At the LDA level, BaLaFe2O6 (Fm-3m) (remark: doubtful: the cell and its end members may not have kept one structure) shows an E_mix (ref. BaFeO3 and LaFeO3, both Pm-3m) of -26.34 meV atom⁻¹.